| Formula | Case | Method | Remark | Surface energy [J/m²] |
|---|---|---|---|---|
| CaF2-type CoSi2 (1 1 0) | film 7.5 angstroms in thickness | rev-vdW-DF2 | doubtful: it includes the strain energy of another functional's geometry | 2.0 |